First-principles data

## t-lanthanum vanadate, hydrogen replacing oxygen, 3.12% H doping
TASK results
net spin moment of the cell: 1 μB
largest spin moment on one atom: 1.013 μB

## AlIn5As6 in P-1
rMS-RPBEl results
density of states within about 0.4 eV of the Fermi level: 0.485 states/eV per atom

## AlFe3Si2 in P4/mmm, (110) face, d_slab = 3.9 Å
r²SCAN results
density of states within about 0.2 eV of the Fermi level: 0.649 states/eV per atom
spin polarisation near the Fermi level: -49.21 %
largest spin moment on one atom: 2.512 μB

## RhTiCoSe4 in Cm, (010) face, d_slab = 5.2 Å
HSE results
magnetic moment: 0.38 μB per atom

## perovskite calcium titanate in Pnma
BEEF-vdW results
formation energy: -3.22 eV per atom
observed: formation enthalpy -1660.6 kJ/mol (298 K)

## A15 PdV3, tungsten replacing palladium, 1 out of 8
HSE results
substitution energy: -0.28 eV

## Ta3WMo in C2/m, (110) surface, 8.6 Å film
HSE results
work function: 4.27 eV

## L12 Ir3V, tantalum replacing vanadium, 1 out of 8
HSE12 results
density of states within about 0.4 eV of the Fermi level: 0.293 states/eV per atom

## Cu5Ni in P-3m1, (11-20) face, d_slab = 7.5 Å
HSE12s results
remark: doubtful
work function: 4.25 eV

## Pd5Se4 in P2_1/c, iodine replacing selenium (site 1 of 2), 1 out of 16
HSE results
remark: doubtful: it includes the strain energy of another functional's geometry
substitution energy: 0.57 eV

## BaAs2P in C2/m
GGA-PBEsol results
calculated gap between filled and empty levels: 0.170 eV

## Cd3Hg2Zn3S8 in P3m1, neutral S vacancy (site 6 of 8), 48-atom cell
Hartree-Fock results
calculated widest gap near the Fermi level: 6.960 eV
calculated gap between filled and empty levels: 6.960 eV

## Ga8Pd6Mg, slab cut parallel to the (10-11) plane, thickness ≈ 12 Å, indices referred to the ordered cell, Sn substituted for the outermost Ga
GGA-PBEsol results
mean distance to the nearest neighbour: 2.506 Å
height between the outermost atoms: 11.31 Å
distance from a replaced site to the nearest atom of the rest of the film: 2.657 Å

## Mo2TaTi in P4mm, neutral molybdenum-on-titanium antisite defect, supercell size: 32 atoms
r²SCAN results
density of states within about 0.4 eV of the Fermi level: 0.898 states/eV per atom

## Zn5HgS3Se3 in Pm, neutral mercury-on-sulfur antisite defect (next to 4 Zn), 24-atom supercell, elemental reference states
r2SCAN+SOC results
remark: doubtful: it includes the strain energy of another functional's geometry
formation energy: 4.16 eV

## Zn4SSeTe2 in R3m, Sb substituting for Zn (next to 3 S and 1 Te), 1 in 16
optPBE-vdW results
remark: doubtful
calculated widest gap near the Fermi level: 0.433 eV

## ordered Rb1.5K0.5AgP in Pm, neutral potassium-on-rubidium antisite defect (site 1 of 3), 32-atom supercell, elemental reference states
HSE results
remark: doubtful: it includes the strain energy of another functional's geometry
formation energy: -0.08 eV

## Nb2SiSSe in P3m1
HSE06+D3(BJ) results
calculated band gap: 0.00 eV

## Zn2SiO4 (zinc silicate) in I-42m
GGA-PBEsol results
elastic Debye temperature: 417.3 K
observed: Zn2SiO4 (willemite, R-3): Debye temperature 815 K (298 K, calorimetric, effective value from room-temperature heat capacity)

## TaTiBa2O6 in Fm-3m, molybdenum replacing tantalum, 1 out of 4
WC results
remark: doubtful
spin polarisation near the Fermi level: -0.41 %
net spin moment of the cell: 2.766 μB

## CuAl7 in P1, neutral Cu-on-Al antisite (next to 12 Al), 32-atom cell, Al-rich
TM results
remark: doubtful: it includes the strain energy of another functional's geometry
formation energy: -0.01 eV

## PbFCl-type gadolinium oxychloride, (100) face, d_slab = 3.9 Å
HSE03 results
largest spin moment on one atom: 6.904 μB

## AuHf3N in Pm-3m, neutral gold-on-hafnium antisite defect, supercell size: 40 atoms
r²SCAN results
density of states within about 0.4 eV of the Fermi level: 0.499 states/eV per atom

## Co2FeSi in Fm-3m, Pt substituting for Fe, 12.5% Pt
r2SCAN+rVV10 results
density of states within about 0.4 eV of the Fermi level: 0.334 states/eV per atom
spin polarisation near the Fermi level: -13.07 %
net spin moment of the cell: 44.13 μB
largest spin moment on one atom: 3.123 μB